Computed values

| Crystal | Symmetry | Case | Functional | Remark | Result | measured |
|---|---|---|---|---|---|---|
| K3GdAs2S8 | C2/c, no. 15 | - | HSE06 hybrid DFT | - | calculated smallest direct gap 2.89 eV | - |
| Sc4PTeSe2 | P2/m, no. 10 | - | r2SCAN meta-GGA | - | mean atoms-in-molecules (AIM) charge on Sc 1.60 e; mean atoms-in-molecules (AIM) charge on P -2.04 e; mean atoms-in-molecules (AIM) charge on Te -1.36 e; mean atoms-in-molecules (AIM) charge on Se -1.51 e | - |
| Y2GeMoO8 | I-4 | - | r2SCAN meta-GGA | - | conduction-band density-of-states effective mass 6.4 m0; Nc at 300 K 4.1e+20 per cm³; CB1–CB2 separation 0.60 eV; effective hole mass 5.4 m0; hole density-of-states effective mass 15 m0; effective density of states for holes at T = 300 K 1.5e+21 per cm³ | - |
| RbNa2Mn3(P2O7)2Cl | C2/c | - | r2SCAN+U | - | E_f -2.5 eV atom⁻¹ | - |
| Ba2Mg2Bi2Sb | C2/m, no. 12 | antimony-121 Mössbauer spectra | r2SCAN+rVV10 | - | Sb isomer shift relative to InSb 1.06 mm/s; eQV_zz(Sb) -5.87 mm/s; Vzz at the Sb nucleus 13.4 ×10²¹ V/m²; ηQ(Sb) 0.06 | - |
| ScRh2Zn | P4/mmm, no. 123 | - | r2SCAN meta-GGA | metallic, and in good metals electrons carry most of the heat | B/G ratio 2.47; compressional wave velocity 5.39 km/s; speed of sound (transverse waves) 2.77 km/s; vm 3.10 km/s; Debye temp. 376 K; minimum lattice thermal conductivity 1.0 W/mK | - |
| RbPaAs2 | R-3m, no. 166 | - | r2SCAN+rVV10 | - | valence-band hole effective mass within the ab plane 1.2 m0; c-axis hole mass mh,c 12 m0 | - |
| Ba2Au7As | P-4m2, no. 115 | - | r2SCAN meta-GGA | - | plasma frequency 2.69 eV; Fermi-surface rms average of vF 5.23 ×10⁵ m/s; λ × ρ0 37.8 ×10⁻¹⁶ Ω m²; minimum plasma frequency 2.05 eV; plasma frequency along the direction where it is highest 2.96 eV; best-axis ρλ 32.6 ×10⁻¹⁶ Ω m² | - |
| HfTa(AsO4)3 | R3c, no. 161 | - | r2SCAN meta-GGA | - | ρ 4.60 g/cm^3 | - |
| Rb3LaPm2Te6 | C2/m | - | r2SCAN+rVV10 | - | V/N 39 Å3/atom | - |
| Ca2RhGe2 | C2/m, no. 12 | - | r2SCAN meta-GGA | - | electronic DOS at the Fermi energy 0.38 per eV per atom | - |
| cubic tungstia | - | - | r2SCAN meta-GGA | - | shear modulus of elasticity 138 GPa; E 351 GPa; Poisson's ratio σ 0.27; ρ 7.04 g/cm^3; bulk modulus under hydrostatic loading 256 GPa; universal anisotropy 2.8 | WO3 (P21/c): density = 7.16 g/cm³ (crystalline, approximate), bulk modulus = 27 GPa |
| Ca2Ir5B4 | Fmmm, no. 69 | - | r2SCAN meta-GGA | - | C11 415 GPa; C12 99.9 GPa; C13 111 GPa; C22 301 GPa; C23 140 GPa; C33 428 GPa | - |
| SrGa2Si2O8 | C2/c, no. 15 | - | r2SCAN shifted to the HSE06 gap | - | index of refraction at 36° to the a-axis for a wavelength of 589 nm 1.61; real part of the refractive index for E ∥ b at 589 nm 1.62; principal index of refraction at λ = 589 nm with vibration direction 26° from c 1.63 | - |
| tantalum disulphide (TaS2) | C2/m, no. 12 | - | r2SCAN+rVV10 | - | reflectance (λ = 450 nm) 29 %; reflectance (λ = 550 nm) 46 %; reflectance (λ = 633 nm) 48 %; reflectance (λ = 650 nm) 48 % | - |
| Y2Pd2Pb | P4/mbm, no. 127 | - | r2SCAN meta-GGA | - | CIELAB lightness L* 76; a* 1; yellowness (b*) -3; C* 3 | - |
| Ba3MgIrO6 | R-3c, no. 167 | - | r2SCAN meta-GGA | - | mean atoms-in-molecules (AIM) charge on Ba 1.53 e; mean atoms-in-molecules (AIM) charge on Mg 1.74 e; mean atoms-in-molecules (AIM) charge on Ir 1.60 e; mean atoms-in-molecules (AIM) charge on O -1.32 e | - |
| PbTcO4Cl | Pmn2_1, no. 31 | - | r2SCAN meta-GGA | - | calculated smallest direct gap 3.16 eV; calculated energy gap including spin-orbit interaction 2.89 eV | - |
| BaZn2(PO4)2 | P21/c | - | r2SCAN meta-GGA | - | conduction-band density-of-states effective mass 0.50 m0; Nc at 300 K 8.8e+18 per cm³; CB1–CB2 separation 1.44 eV; effective hole mass 47 m0; hole density-of-states effective mass 22 m0; effective density of states for holes at T = 300 K 2.6e+21 per cm³ | - |
| Hf5Ir6Zn | Immm | - | r2SCAN meta-GGA | - | ρλ along the worst axis 45.2 ×10⁻¹⁶ Ω m² | - |
| IrIn2Ga | I4_1/amd, no. 141 | - | r2SCAN meta-GGA | - | B/G ratio 2.53; compressional wave velocity 4.01 km/s; speed of sound (transverse waves) 2.04 km/s; vm 2.28 km/s; Debye temp. 219 K; minimum lattice thermal conductivity 0.47 W/mK | - |
| K4Hf5O12 | P-3m1, no. 164 | - | r2SCAN shifted to the HSE06 gap | - | zero-frequency electronic refractive index 1.89; optical dielectric constant 3.57; refractive index at 589 nm 1.92; static electronic birefringence 0.004; birefringence (λ = 589 nm) 0.005; Vd 43 | - |
| CsRbI2 | P4/mmm, no. 123 | - | r2SCAN+rVV10 | - | number of electrons in occupied 5p states per Cs atom 6.0; cesium 5p band centre (filled states only, valence band top at zero) -7.45 eV; number of electrons in occupied 4p states per Rb atom 6.0; rubidium 4p band centre (filled states only, valence band top at zero) -10.02 eV; number of electrons in occupied 5p states per I atom 5.7; iodine 5p band centre (filled states only, valence band top at zero) -0.82 eV | - |
| Y12Co6Sn | Im-3, no. 204 | - | r2SCAN meta-GGA | - | site-resolved magnetic moment (Y) -0.13 μ_B; site-resolved magnetic moment (Co) 0.97 μ_B | - |
| Ba2As | I4/mmm, no. 139 | - | r2SCAN+rVV10 | - | bulk modulus under hydrostatic loading 27.3 GPa | - |
| Ca2BiVO6 | Cmc21 | - | r2SCAN meta-GGA | - | Vzz at the Ca nucleus -2.96 ×10²¹ V/m²; ηQ(Ca) 0.90; unsigned quadrupole coupling constant (QCC) of Ca 2.92 MHz; highest Ca NQR frequency 0.572 MHz; Vzz at the Bi nucleus -31.0 ×10²¹ V/m²; ηQ(Bi) 0.25 | - |
| SrIn4Ga2 | Cmmm | - | r2SCAN meta-GGA | elastically unstable | C11 52.5 GPa; C12 38.4 GPa; C13 40.5 GPa; C22 63.6 GPa; C23 42.5 GPa; C33 42.5 GPa | - |
| TiMoNi6 | Pmm2, no. 25 | - | r2SCAN meta-GGA | - | nearest-neighbour Ni–Ni distance 2.47 Å; distance between the nearest molybdenum and nickel atoms 2.50 Å; distance between the nearest titanium and nickel atoms 2.50 Å | - |
| Li2YAcTe4 | P2/m | - | r2SCAN+rVV10 | - | calculated direct band gap with SOC 1.18 eV | - |
| Rb2Tl2PbBr6 | C2/m, no. 12 | - | r2SCAN+rVV10 | - | E_f -1.3 eV atom⁻¹ | - |
| Bi6ZrO12 | R-3, no. 148 | - | r2SCAN meta-GGA | - | fractional change in magnetic moment per fractional change in volume 0.33; bulk modulus under hydrostatic loading 88.5 GPa | - |
| Y2NiGa | P21/m | - | r2SCAN meta-GGA | - | ratio of absorption cross-section to particle volume for a small sphere suspended in water at wavelengths of 400 to 700 nm 23 μm²/μm³; ratio of absorption cross-section to particle volume for a small sphere suspended in water at wavelengths of 700 to 1350 nm 6.1 μm²/μm³ | - |